Computed values

Compound, System, Theory, Remark, in-plane infrared intensity I_x + I_y per cell [km/mol]
α-cristobalite SiO2(101) slab bearing 4.9 single silanols (≡Si-OH) per square nanometer of surface, "band of the Si-O stretch of O bonded to Hf and Si (mixed with the bend of OH bonded to Hf and Si; one mode per cell) at the reacting site after the step O-HfCl2(OH)* + H2O → O-HfCl(OH)2* + HCl (earlier: HfCl4 binds at O-H and loses Cl as HCl, then H2O replaces the grafted group's Cl with OH, releasing HCl), lateral cell size 1.6 nm²", PBEsol, "not checked against measurements; the product may have lower forms; rough, from few k-points", 400